DFT (r2SCAN) run on half-Heusler CdLiAs finished: calculated volume deformation potential aV of the bandgap = -3.50 eV, pressure derivative of the band gap = 66.7 meV per GPa, calculated dE_g^dir/d ln V = -3.50 eV